## (111) surface of TiN with a full NH overlayer where the next nitrogen layer would lie, surface Ti atom (bonded to 3 N, and to 2 F of the adsorbate; 0.9 Å above the adsorbate-free surface's top heavy atom) beside reacted SF6 (split into F4S (with no bond to the surface) and 2 × F (on Ti)), coverage 1.08 per nm²
r²SCAN+rVV10 results
remark: an idealized termination; other products may be lower
distance from Ti to its nearest bonded N neighbour: 1.90 Å
d_max(Ti–N): 2.04 Å
minimum substrate–adsorbate bond length d(Ti–F): 1.83 Å
d_max(Ti–F_ads): 1.94 Å